optB88-vdW//rev-vdW-DF2 gives H2O* dissociation to OH* + H* on O/Ru(10-15) with 13.3 O atoms/nm² (surface cell area 1.35 nm²) (remark: the same calculation in rev-vdW-DF2 missed its lab check on clean surfaces' barriers; the layer rearranges into a higher form than its reference, and a lower one may exist; the barrier may be too high, as the path starts above the reactants' lowest state; the search may have missed a lower arrangement of the layer) an activation barrier from the adsorbed reactant of 1.91 eV and a reverse activation barrier from the separately adsorbed products of 0.82 eV.